| Crystal | Theory | Remark | Reaction energy (each species adsorbed separately) [eV] |
|---|---|---|---|
| step in which adsorbed MoBr2 and adsorbed H react to give adsorbed MoBr and adsorbed HBr on Mo(321) | optB88-vdW//rev-vdW-DF2 | this method puts whole depositions too far uphill | 2.49 |
| decomposition of surface-bound CH3C(CH)CHC(CH3)CH2O to surface-bound CH3C(C)CHC(CH3)CH2O and hydrogen adatom on Ru(0001) | RPBE//rev-vdW-DF2 | not checked against measurements | -0.38 |